Computed values

Within r2SCAN on r2SCAN+rVV10 geometries, a surface O atom (bonded to 2 Hf, and to Hf of the adsorbate; 0.2 Å above the adsorbate-free surface's top heavy atom) beside intact adsorbed HfCl4 on bare m-HfO2(001) surface (surface coverage 0.95 nm⁻²) (remark: the surface is metastable, as it has a lower form; partly dissociated, with a bond stretched by over 18%; a bond of the surface opens) is found to have an O Bader charge (ground state) of -1.27 e and a Bader charge on O in the core-hole state, including the charge of the hole of -0.78 e.